Relaxed structures from a DFT study of the reaction O-H* + Pt(MeCp)Me3 → O-Pt(MeCp)Me2* + CH4 (first ligand exchange) on hydroxylated α-Al2O3(0001), with 15.3 bridging OH per nm²

They can include metastable forms, forms that only their symmetry keeps from distorting, and reference structures, such as a clean host or a free molecule. Many lattices were held, and may come from another functional. Learned potentials proposed many of the starting structures, and made any amorphous part.

A slab (49 Al, 8 C, 33 H, 84 O and 1 Pt atoms), relaxed in r2SCAN+rVV10 with the first 35 atoms held:
175
Lattice="12.5758 0 0 -6.2879 10.891 0 0 0 27.5" pbc="T T F"
Al 0.001 0 6
Al 8.085 1.556 6
Al 3.594 3.112 6
Al -0.897 4.668 6
Al 7.187 6.224 6
Al 2.696 7.78 6
Al -1.796 9.335 6
O 11.002 0.59 6.137
O 1.299 1.069 6.137
O 3.871 1.453 6.137
O 6.511 2.146 6.137
O 9.383 2.625 6.137
O -0.621 3.009 6.137
O 2.019 3.702 6.137
O 4.892 4.181 6.137
O 7.464 4.565 6.137
O -2.472 5.258 6.137
O 0.401 5.737 6.137
O 2.972 6.121 6.137
O 5.612 6.814 6.137
O -4.091 7.293 6.137
O -1.519 7.677 6.137
O 1.121 8.369 6.137
O 3.994 8.848 6.137
O 6.565 9.233 6.137
O -3.37 9.925 6.137
O -0.498 10.404 6.137
O 2.074 10.789 6.137
Al 5.391 1.038 7.002
Al 0.899 2.594 7.002
Al 8.984 4.149 7.002
Al 4.492 5.705 7.002
Al 0.001 7.261 7.002
Al -4.491 8.817 7.002
Al 3.594 10.373 7.002
Al 2.695 0.517 7.279
Al 10.779 2.073 7.28
Al 6.291 3.63 7.278
Al 1.797 5.19 7.277
Al -2.694 6.744 7.279
Al 5.39 8.298 7.279
Al 0.9 9.854 7.28
O 4.272 0.071 8.282
O 6.785 0.561 8.278
O 9.599 0.931 8.279
O -0.216 1.622 8.282
O 2.293 2.116 8.281
O 5.106 2.488 8.28
O 7.871 3.175 8.281
O 10.384 3.665 8.28
O 0.613 4.039 8.279
O 3.38 4.732 8.273
O 5.893 5.223 8.276
O 8.704 5.596 8.278
O -1.118 6.292 8.274
O 1.398 6.784 8.275
O 4.214 7.156 8.272
O 6.975 7.844 8.28
O -3.094 8.341 8.275
O -0.286 8.715 8.275
O 2.479 9.403 8.278
O 4.991 9.893 8.276
O -4.776 10.268 8.279
Al 3.595 3.115 9.137
Al -0.902 4.67 9.146
Al 8.087 1.551 9.154
Al 7.196 6.219 9.152
Al 2.701 7.785 9.163
Al -1.798 9.335 9.154
Al 6.285 10.887 9.15
Al 5.385 1.039 9.61
Al 0.894 2.59 9.602
Al 8.984 4.142 9.613
Al 4.506 5.71 9.593
Al -0.006 7.273 9.603
Al -4.493 8.81 9.609
Al 3.586 10.364 9.614
O 0.199 5.616 10.43
O 2.986 6.347 10.422
O 8.355 0.121 10.46
O 11.184 0.469 10.47
O 1.098 0.963 10.47
O 3.851 1.686 10.462
O 6.691 2.036 10.469
O 9.201 2.515 10.471
O -0.605 3.214 10.491
O 2.201 3.616 10.466
O 4.706 4.08 10.465
O 7.468 4.783 10.464
O -2.279 5.128 10.466
O 5.812 6.692 10.456
O 8.312 7.181 10.464
O -1.522 7.907 10.454
O 1.303 8.258 10.458
O 3.798 8.737 10.465
O 6.56 9.445 10.461
O -3.194 9.814 10.467
O -0.692 10.303 10.464
Al 1.793 5.264 11.3
Al 2.676 0.519 11.38
Al 10.78 2.057 11.402
Al 6.297 3.627 11.399
Al -2.667 6.735 11.386
Al 5.375 8.269 11.381
Al 0.899 9.849 11.389
Al 8.059 1.571 11.724
Al 3.592 3.136 11.689
Al -0.894 4.665 11.72
Al 7.185 6.239 11.719
Al -1.824 9.37 11.726
Al 6.244 10.858 11.717
Al 2.634 7.764 11.773
O 4.223 7.287 12.526
O 4.036 0.02 12.604
O 6.928 0.446 12.599
H 4.785 0.643 12.635
O 9.597 1.094 12.565
O 2.361 2.091 12.573
O 5.099 2.656 12.565
O 7.664 3.095 12.628
H 1.103 3.365 12.61
O -2 3.537 12.623
O 0.693 4.253 12.645
O 3.233 4.682 12.622
O 6.049 5.11 12.604
H 3.981 5.316 12.608
O 8.73 5.76 12.565
O -1.279 6.195 12.591
O 1.534 6.606 12.564
H -0.487 6.77 12.621
O 6.768 7.752 12.621
O -2.925 8.215 12.615
O -0.283 8.897 12.558
O 2.26 9.314 12.634
O 5.12 9.733 12.598
O -4.773 10.456 12.568
O -0.473 1.445 12.681
H 8.413 3.716 12.652
H 7.519 8.37 12.65
H 3.028 9.912 12.651
H 0.359 1.905 12.829
H 7.292 0.165 13.443
H 6.417 4.82 13.444
H -2.509 7.93 13.435
H 5.481 9.454 13.443
H 9.771 1.323 13.478
H 2.601 1.907 13.494
H 5.177 2.89 13.494
H -1.622 3.277 13.468
H 8.89 6.023 13.472
H 4.379 7.457 13.456
H -0.069 9.069 13.476
H -4.589 10.687 13.48
Pt 1.838 5.369 14.21
H 4.726 0.421 14.916
H 0.085 7.09 14.977
H 2.832 7.628 14.952
H -0.564 5.441 15.127
H 4.065 6.327 15.123
C 0.308 6.074 15.319
C 3.016 6.602 15.292
C 2.181 1.627 15.649
H 1.861 0.588 15.657
H 5.691 1.671 15.728
C 3.579 2.058 15.696
H 0.288 2.715 15.659
C 1.372 2.719 15.654
C 3.588 3.418 15.728
C 2.2 3.947 15.706
C 4.743 1.126 15.754
H 4.472 4.041 15.811
H 0.525 6.093 16.39
H 2.818 6.545 16.365
H 1.98 4.501 16.63
H 4.722 0.536 16.678

A slab (49 Al, 8 C, 33 H, 84 O and 1 Pt atoms), relaxed in r2SCAN+rVV10 with the first 35 atoms held:
175
Lattice="12.5758 0 0 -6.2879 10.891 0 0 0 27.5" pbc="T T F"
Al 0.001 0 6
Al 8.085 1.556 6
Al 3.594 3.112 6
Al -0.897 4.668 6
Al 7.187 6.224 6
Al 2.696 7.78 6
Al -1.796 9.335 6
O 11.002 0.59 6.137
O 1.299 1.069 6.137
O 3.871 1.453 6.137
O 6.511 2.146 6.137
O 9.383 2.625 6.137
O -0.621 3.009 6.137
O 2.019 3.702 6.137
O 4.892 4.181 6.137
O 7.464 4.565 6.137
O -2.472 5.258 6.137
O 0.401 5.737 6.137
O 2.972 6.121 6.137
O 5.612 6.814 6.137
O -4.091 7.293 6.137
O -1.519 7.677 6.137
O 1.121 8.369 6.137
O 3.994 8.848 6.137
O 6.565 9.233 6.137
O -3.37 9.925 6.137
O -0.498 10.404 6.137
O 2.074 10.789 6.137
Al 5.391 1.038 7.002
Al 0.899 2.594 7.002
Al 8.984 4.149 7.002
Al 4.492 5.705 7.002
Al 0.001 7.261 7.002
Al -4.491 8.817 7.002
Al 3.594 10.373 7.002
Al 2.695 0.517 7.28
Al 10.779 2.073 7.28
Al 6.291 3.63 7.278
Al 1.797 5.19 7.277
Al -2.694 6.744 7.278
Al 5.39 8.298 7.279
Al 0.9 9.854 7.28
O 4.273 0.071 8.283
O 6.785 0.56 8.277
O 9.599 0.931 8.279
O -0.216 1.622 8.282
O 2.293 2.116 8.282
O 5.106 2.489 8.28
O 7.871 3.175 8.28
O 10.384 3.665 8.279
O 0.613 4.039 8.279
O 3.38 4.732 8.273
O 5.893 5.224 8.276
O 8.704 5.596 8.277
O -1.118 6.292 8.273
O 1.398 6.784 8.276
O 4.213 7.156 8.273
O 6.974 7.844 8.279
O -3.094 8.341 8.276
O -0.286 8.714 8.275
O 2.48 9.402 8.278
O 4.991 9.893 8.277
O -4.776 10.268 8.279
Al 3.594 3.115 9.139
Al -0.902 4.67 9.144
Al 8.087 1.549 9.152
Al 7.197 6.22 9.151
Al 2.701 7.784 9.164
Al -1.798 9.336 9.155
Al 6.286 10.887 9.152
Al 5.384 1.039 9.61
Al 0.894 2.59 9.604
Al 8.984 4.141 9.611
Al 4.505 5.711 9.593
Al -0.007 7.273 9.602
Al -4.492 8.813 9.61
Al 3.587 10.363 9.614
O 0.198 5.617 10.429
O 2.987 6.345 10.426
O 8.354 0.119 10.459
O 11.184 0.469 10.471
O 1.099 0.963 10.472
O 3.852 1.688 10.461
O 6.693 2.035 10.463
O 9.2 2.514 10.47
O -0.607 3.215 10.489
O 2.201 3.618 10.467
O 4.704 4.083 10.468
O 7.468 4.783 10.461
O -2.281 5.128 10.463
O 5.811 6.692 10.457
O 8.311 7.181 10.463
O -1.523 7.907 10.453
O 1.304 8.256 10.458
O 3.799 8.736 10.466
O 6.561 9.446 10.462
O -3.194 9.817 10.469
O -0.692 10.303 10.465
Al 1.79 5.261 11.302
Al 2.677 0.523 11.388
Al 10.778 2.056 11.402
Al 6.299 3.628 11.389
Al -2.67 6.736 11.384
Al 5.377 8.27 11.382
Al 0.898 9.847 11.388
Al 8.057 1.569 11.721
Al 3.592 3.137 11.693
Al -0.9 4.664 11.715
Al 7.184 6.238 11.718
Al -1.825 9.371 11.727
Al 6.247 10.861 11.719
Al 2.638 7.764 11.772
O 4.225 7.283 12.531
O 4.036 0.015 12.614
O 6.928 0.443 12.601
O 9.591 1.092 12.562
O 2.367 2.089 12.572
O 5.107 2.649 12.552
O 7.662 3.094 12.626
H 1.089 3.362 12.609
O -2.002 3.537 12.624
O 0.686 4.253 12.637
O 3.224 4.671 12.647
O 6.055 5.106 12.608
H 3.961 5.318 12.63
O 8.728 5.76 12.563
O -1.282 6.196 12.586
O 1.541 6.605 12.565
H -0.496 6.778 12.615
O 6.769 7.752 12.621
O -2.928 8.214 12.612
H 7.521 8.369 12.649
O -0.283 8.892 12.556
O 2.261 9.312 12.634
O 5.122 9.731 12.598
O -4.773 10.456 12.572
H 4.787 0.634 12.656
O -0.489 1.439 12.681
H 8.415 3.711 12.651
H 3.027 9.913 12.65
H 0.317 1.905 12.92
H 7.305 0.159 13.438
H 6.456 4.807 13.43
H -2.517 7.935 13.436
H 5.488 9.451 13.441
H 9.777 1.315 13.475
H 2.642 1.92 13.49
H 5.255 2.866 13.474
H -1.622 3.279 13.469
H 8.886 6.028 13.469
H 4.379 7.466 13.459
H -0.076 9.072 13.473
H -4.583 10.682 13.484
Pt 1.791 5.377 14.217
H 4.797 4.262 14.943
H -0.653 5.682 14.949
H 2.787 7.631 14.954
H 4.016 6.334 15.147
H 0.217 7.229 15.074
C 0.27 6.157 15.293
C 2.967 6.609 15.305
H 0.706 0.82 15.53
H 3.418 0.897 15.506
C 1.308 1.721 15.591
C 2.764 1.763 15.57
H 5.294 2.721 15.698
C 0.837 2.987 15.709
C 3.176 3.059 15.666
C 4.579 3.549 15.748
C 1.976 3.937 15.742
H -0.202 3.288 15.78
H 0.393 6.014 16.369
H 2.76 6.564 16.378
H 4.762 4.087 16.685
H 1.99 4.539 16.66

A slab (49 Al, 8 C, 33 H, 84 O and 1 Pt atoms), relaxed in r2SCAN+rVV10 with the first 35 atoms held:
175
Lattice="12.5758 0 0 -6.2879 10.891 0 0 0 27.5" pbc="T T F"
Al 0.001 0 6
Al 8.085 1.556 6
Al 3.594 3.112 6
Al -0.897 4.668 6
Al 7.187 6.224 6
Al 2.696 7.78 6
Al -1.796 9.335 6
O 11.002 0.59 6.137
O 1.299 1.069 6.137
O 3.871 1.453 6.137
O 6.511 2.146 6.137
O 9.383 2.625 6.137
O -0.621 3.009 6.137
O 2.019 3.702 6.137
O 4.892 4.181 6.137
O 7.464 4.565 6.137
O -2.472 5.258 6.137
O 0.401 5.737 6.137
O 2.972 6.121 6.137
O 5.612 6.814 6.137
O -4.091 7.293 6.137
O -1.519 7.677 6.137
O 1.121 8.369 6.137
O 3.994 8.848 6.137
O 6.565 9.233 6.137
O -3.37 9.925 6.137
O -0.498 10.404 6.137
O 2.074 10.788 6.137
Al 5.39 1.038 7.002
Al 0.899 2.594 7.002
Al 8.984 4.149 7.002
Al 4.492 5.705 7.002
Al 0.001 7.261 7.002
Al -4.49 8.817 7.002
Al 3.594 10.373 7.002
Al 2.695 0.517 7.279
Al 10.779 2.073 7.28
Al 6.291 3.63 7.278
Al 1.797 5.191 7.277
Al -2.694 6.743 7.279
Al 5.39 8.298 7.279
Al 0.899 9.854 7.28
O 4.272 0.071 8.283
O 6.785 0.561 8.278
O 9.599 0.931 8.279
O -0.216 1.622 8.282
O 2.293 2.116 8.282
O 5.106 2.489 8.28
O 7.871 3.175 8.281
O 10.384 3.665 8.28
O 0.613 4.039 8.279
O 3.38 4.732 8.273
O 5.893 5.223 8.276
O 8.704 5.595 8.278
O -1.118 6.292 8.274
O 1.398 6.784 8.276
O 4.214 7.156 8.272
O 6.974 7.844 8.28
O -3.094 8.34 8.275
O -0.286 8.714 8.275
O 2.48 9.403 8.278
O 4.991 9.893 8.277
O -4.776 10.268 8.279
Al 3.594 3.115 9.138
Al -0.902 4.67 9.146
Al 8.087 1.55 9.154
Al 7.196 6.219 9.152
Al 2.701 7.785 9.164
Al -1.798 9.335 9.153
Al 6.285 10.887 9.15
Al 5.385 1.039 9.611
Al 0.895 2.591 9.603
Al 8.984 4.142 9.613
Al 4.506 5.71 9.593
Al -0.006 7.273 9.603
Al -4.493 8.81 9.61
Al 3.586 10.364 9.614
O 0.199 5.616 10.43
O 2.986 6.347 10.423
O 8.355 0.121 10.46
O 11.184 0.469 10.47
O 1.099 0.963 10.471
O 3.851 1.687 10.462
O 6.69 2.036 10.469
O 9.201 2.515 10.471
O -0.605 3.214 10.492
O 2.2 3.617 10.467
O 4.706 4.08 10.466
O 7.468 4.783 10.464
O -2.279 5.128 10.466
O 5.811 6.692 10.456
O 8.311 7.181 10.464
O -1.522 7.906 10.454
O 1.303 8.258 10.458
O 3.798 8.737 10.465
O 6.559 9.445 10.461
O -3.194 9.814 10.467
O -0.692 10.302 10.464
Al 1.792 5.264 11.302
Al 2.676 0.519 11.38
Al 10.78 2.057 11.402
Al 6.297 3.627 11.399
Al -2.668 6.735 11.386
Al 5.375 8.27 11.381
Al 0.899 9.849 11.389
Al 8.059 1.571 11.724
Al 3.591 3.136 11.691
Al -0.895 4.665 11.72
Al 7.185 6.239 11.719
Al -1.824 9.369 11.726
Al 6.244 10.858 11.717
Al 2.634 7.765 11.773
O 4.223 7.287 12.526
O 4.036 0.019 12.604
O 6.928 0.447 12.599
H 4.786 0.641 12.634
O 9.597 1.093 12.564
O 2.362 2.09 12.574
O 5.098 2.655 12.566
O 7.664 3.095 12.628
H 1.098 3.367 12.613
O -2.001 3.537 12.623
O 0.691 4.255 12.646
O 3.23 4.68 12.626
O 6.048 5.11 12.605
H 3.978 5.315 12.613
O 8.729 5.76 12.565
O -1.28 6.196 12.591
O 1.534 6.608 12.564
H -0.488 6.77 12.621
O 6.768 7.753 12.62
O -2.925 8.215 12.615
H 7.52 8.369 12.65
O -0.283 8.897 12.558
O 2.26 9.314 12.634
O 5.12 9.733 12.598
O -4.773 10.455 12.568
O -0.474 1.445 12.682
H 8.413 3.716 12.652
H 3.028 9.914 12.651
H 0.356 1.904 12.841
H 7.289 0.167 13.444
H 6.418 4.82 13.443
H -2.508 7.929 13.434
H 5.483 9.453 13.443
H 9.773 1.317 13.478
H 2.608 1.907 13.494
H 5.182 2.888 13.494
H -1.628 3.278 13.47
H 8.888 6.026 13.472
H 4.379 7.459 13.456
H -0.07 9.069 13.476
H -4.588 10.684 13.481
Pt 1.832 5.374 14.212
H 4.659 0.406 14.916
H 0.103 7.12 14.977
H 2.836 7.629 14.96
H -0.573 5.481 15.119
H 4.064 6.322 15.12
C 0.308 6.099 15.316
C 3.017 6.602 15.294
C 2.117 1.636 15.649
H 1.781 0.602 15.651
C 3.522 2.048 15.703
C 1.324 2.739 15.657
H 0.24 2.75 15.658
C 3.549 3.406 15.742
C 2.17 3.954 15.716
C 4.674 1.101 15.763
H 5.628 1.636 15.755
H 4.442 4.017 15.833
H 0.52 6.111 16.389
H 2.823 6.541 16.368
H 1.954 4.514 16.638
H 4.636 0.5 16.678

A slab (49 Al, 8 C, 33 H, 84 O and 1 Pt atoms), relaxed in r2SCAN+rVV10 with the first 35 atoms held:
175
Lattice="12.5758 0 0 -6.2879 10.891 0 0 0 27.5" pbc="T T F"
Al 0.001 0 6
Al 8.085 1.556 6
Al 3.594 3.112 6
Al -0.897 4.668 6
Al 7.187 6.224 6
Al 2.696 7.78 6
Al -1.796 9.335 6
O 11.002 0.59 6.137
O 1.299 1.069 6.137
O 3.871 1.453 6.137
O 6.511 2.146 6.137
O 9.383 2.625 6.137
O -0.621 3.009 6.137
O 2.019 3.702 6.137
O 4.892 4.181 6.137
O 7.464 4.565 6.137
O -2.472 5.258 6.137
O 0.401 5.737 6.137
O 2.972 6.121 6.137
O 5.612 6.814 6.137
O -4.091 7.293 6.137
O -1.519 7.677 6.137
O 1.121 8.369 6.137
O 3.994 8.848 6.137
O 6.565 9.233 6.137
O -3.37 9.925 6.137
O -0.498 10.404 6.137
O 2.074 10.789 6.137
Al 5.391 1.038 7.002
Al 0.899 2.594 7.002
Al 8.984 4.149 7.002
Al 4.492 5.705 7.002
Al 0.001 7.261 7.002
Al -4.491 8.817 7.002
Al 3.594 10.373 7.002
Al 2.696 0.52 7.274
Al 10.779 2.077 7.281
Al 6.291 3.63 7.281
Al 1.796 5.188 7.28
Al -2.694 6.74 7.281
Al 5.389 8.297 7.278
Al 0.9 9.854 7.28
O 4.279 0.069 8.271
O 6.792 0.558 8.279
O 9.603 0.93 8.281
O -0.217 1.623 8.278
O 2.297 2.114 8.277
O 5.111 2.488 8.275
O 7.872 3.177 8.282
O 10.38 3.673 8.281
O 0.611 4.045 8.279
O 3.379 4.734 8.277
O 5.89 5.225 8.28
O 8.698 5.6 8.28
O -1.117 6.292 8.279
O 1.396 6.781 8.274
O 4.209 7.154 8.277
O 6.97 7.844 8.279
O -3.097 8.339 8.275
O -0.285 8.71 8.278
O 2.482 9.401 8.279
O 4.994 9.891 8.279
O -4.779 10.266 8.272
Al 3.598 3.113 9.144
Al 2.692 7.774 9.15
Al -1.795 9.339 9.142
Al 6.287 10.889 9.142
Al 8.094 1.557 9.157
Al -0.905 4.675 9.16
Al 7.189 6.22 9.153
Al 5.405 1.03 9.599
Al 0.887 2.607 9.602
Al 8.989 4.154 9.621
Al 4.487 5.702 9.608
Al -0.011 7.263 9.614
Al -4.489 8.804 9.589
Al 3.591 10.367 9.613
O 1.107 0.96 10.448
O 3.886 1.683 10.446
O -3.187 9.846 10.429
O 8.363 0.116 10.467
O 11.195 0.468 10.469
O 6.701 2.026 10.465
O 9.201 2.513 10.47
O -0.626 3.235 10.464
O 2.205 3.591 10.456
O 4.704 4.07 10.466
O 7.46 4.775 10.471
O -2.302 5.158 10.485
O 0.206 5.633 10.46
O 2.97 6.34 10.457
O 5.794 6.691 10.468
O 8.28 7.187 10.473
O -1.547 7.895 10.456
O 1.311 8.257 10.455
O 3.817 8.739 10.467
O 6.579 9.444 10.471
O -0.691 10.291 10.458
Al 2.711 0.56 11.3
Al 10.79 2.071 11.393
Al 6.287 3.6 11.389
Al 1.787 5.186 11.381
Al 5.4 8.283 11.392
Al 0.898 9.847 11.401
Al -2.727 6.794 11.478
Al 12.565 0.014 11.712
Al 8.073 1.558 11.731
Al 3.569 3.138 11.718
Al -0.941 4.709 11.724
Al 7.146 6.193 11.714
Al 2.676 7.799 11.714
Al -1.807 9.296 11.701
H -4.435 9.507 12.195
O 2.418 1.976 12.527
O -0.264 8.873 12.52
O 6.916 0.443 12.583
O 9.621 1.084 12.567
O -0.39 1.524 12.623
H 0.352 2.155 12.631
O 5.095 2.628 12.572
O 7.661 3.077 12.633
O -2.041 3.543 12.609
O 0.607 4.219 12.564
O 3.157 4.644 12.631
O 6.023 5.062 12.606
O 8.684 5.795 12.612
O -1.344 6.219 12.636
O 1.547 6.663 12.589
O 4.216 7.316 12.561
O -3.018 8.341 12.631
O 2.276 9.313 12.626
O 5.191 9.762 12.617
O -4.687 10.388 12.554
O -2.189 10.873 12.616
H 4.866 0.584 12.72
H 8.414 3.693 12.671
H 3.91 5.26 12.658
H -0.616 6.86 12.689
O 6.733 7.681 12.667
H 3.015 9.946 12.658
H 7.605 8.076 12.829
H 2.621 1.718 13.429
H -1.653 3.281 13.449
H 6.435 4.8 13.434
H 1.928 6.381 13.424
H 7.137 0.158 13.476
H 9.778 1.334 13.478
H 5.253 2.927 13.469
H 0.771 4.495 13.466
H 8.859 6.176 13.478
H 4.399 7.551 13.472
H -0.126 8.887 13.473
H 5.585 9.491 13.451
Pt -3.299 9.863 14.233
H 2.166 7.828 14.964
H 1.485 0.897 15.102
H 7.008 8.958 15.083
H 3.201 1.401 15.222
H -4.31 7.712 15.261
C 2.494 0.576 15.384
H -1.512 7.245 15.388
C -4.537 8.774 15.401
H 1.075 6.517 15.499
C -1.067 8.225 15.514
C 0.256 8.495 15.633
C -1.846 9.491 15.628
C 1.399 7.543 15.693
C -0.788 10.543 15.728
H 5.297 0.709 15.834
C 0.423 9.947 15.752
H 1.384 10.438 15.869
H 2.502 0.349 16.454
H -4.451 9.019 16.463
H -2.389 9.474 16.587
H 1.871 7.564 16.682
